First-principles data

| formula | space group | case | theory | remark | result |
|---|---|---|---|---|---|
| 2H-molybdenum ditelluride | No. 194 | substitutional chlorine on the tellurium site | r²SCAN+rVV10 | - | Q<sub>Bader</sub>(Cl), q = +1 -0.61 e |
| the gas-phase dissociative ionization e⁻ + SnCl2Br2 → SnClBr2 + Cl⁺ + 2 e⁻ | - | - | ωB97M-V//ωB97X-D3(BJ) | not checked against measurements | 0 K thermochemical threshold energy 16.49 eV |
| OH-terminated amorphous Al<sub>2</sub>O<sub>3</sub> (7.2 OH nm⁻²) | - | reaction APTES → C9H22NO3Si* + H* (by N-H scission; APTES = (3-aminopropyl)triethoxysilane), 1.11 nm² cell, gas at 10 Pa | transition-state theory on r²SCAN+rVV10 | this method missed its lab check on sticking probabilities; crowded by its periodic images; one patch of a glass that a learned potential made; the slab has a lower form; with estimated vibrations | log10 A (s⁻¹), reaction from the adsorbed state, 250 °C 11.9; log10 of the forward rate constant from the adsorbed state (s⁻¹) at 250 °C -2.6 |
| gas-phase reaction BeBr2 → BeBr + Br | - | - | a collision-limit estimate on ωB97M-V//PBE0-D3(BJ) | not checked against measurements | log₁₀ of the upper-bound high-pressure-limit rate coefficient in s⁻¹ at 200 °C -35.4; log₁₀ of the upper-bound high-pressure-limit rate coefficient in s⁻¹ at 300 °C -26.4; log₁₀ of the upper-bound high-pressure-limit rate coefficient in s⁻¹ at 400 °C -20.1 |
| gaseous FeCl2 | - | name: iron dichloride | binary-encounter-Bethe (BEB) theory on Hartree-Fock orbitals with an ωB97M-V threshold | not checked against measurements; Hartree-Fock's electronic state may differ from DFT's | σ<sub>max</sub> (total electron-impact ionization) 9.41 Å²; electron ionization (EI) cross-section peak energy 72 eV |
| bare Ir(111) | - | O atom (bonded to H and C) of intact adsorbed acetic acid, coverage 0.98 per nm² | r²SCAN+rVV10 | - | oxygen–hydrogen bond length 1.00 Å; oxygen–carbon bond length 1.30 Å; z − z(top heavy atom of the adsorbate-free surface) 3.0 Å |
| reaction MoCp(CO)2(NO)* → Mo(cyclo[CCHCHCHCH])(CO)2(NO)* + H* on Mo(110) precovered with 11.4 H per nm² | - | 1.75 nm² cell | optB88-vdW//rev-vdW-DF2 | the same calculation in rev-vdW-DF2 missed its lab check on clean surfaces' barriers; an adsorbed state may be short-lived; the barrier may be too high, as the path starts above the reactants' lowest state | activation energy (E<sub>a</sub>) relative to the adsorbed reactant state 1.83 eV |
| rearranged form of bare β-Si3N4(0001), after replacing 2 N by 3 O at 0.7 places per nm² | - | reaction 2 N(surface) + 3/2 O2(g) → 3 O(surface) + N2(g), 1.50 nm² cell | r²SCAN+rVV10 | not checked against measurements; its edge-sharing tetrahedra may be unusually reactive | cumulative average reaction energy up to this coverage, starting from zero -10.25 eV |
| polar orthorhombic (Pca21) Hf0.5Zr0.5O2 with Y on 6.25% of the cation sites, Ti on 3.12% of the cation sites and compensating vacancies on 1.56% of the O sites | - | stress-free, one quasi-random Zr15Hf14Y2TiO63 cell | DFT-LDA | not checked against measurements | a-axis lattice constant 5.192 Å; b 5.018 Å; lattice constant c 5.039 Å |
| Si(100)-(2×1):OH,H with one OH and one H per dimer and the OH groups aligned along one side of the row | - | reaction O-H* + O-HfCl3* → (O)2HfCl2* + HCl (later ligand exchange; following O-H* + HfCl4 → O-HfCl3* + HCl; the grafted Hf is bonded to one O and one OH of the surface), 1.18 nm² cell | r²SCAN+rVV10 | this method missed its lab check on barriers | reaction barrier 0.64 eV; E<sub>b</sub>,rev referenced to the adsorbed products 0.27 eV; energetic span of the reaction path, desorption included (largest rise from any state to a later one) 0.82 eV |
| the reaction CHCC* → CCC* + H* on Al-terminated Al3Ta(110) | - | - | optB88-vdW//rev-vdW-DF2 | the same calculation in rev-vdW-DF2 missed its lab check | activation energy (E<sub>a</sub>) relative to the adsorbed reactant state 1.70 eV |
| AlNb<sub>2</sub>C MAX phase | - | (11-20) top surface, current in that plane and perpendicular to [1-100], single crystal with fully diffuse surfaces | r²SCAN + a Boltzmann size-effect model | not checked against measurements; its bulk resistivity comes from a calculation that missed its lab check | ρ(295 K) of a square wire, w = h = 5 nm 154 μΩ·cm; ρ(295 K) of a square wire, w = h = 10 nm 107 μΩ·cm; ρ(295 K) of a square wire, w = h = 20 nm 82.4 μΩ·cm |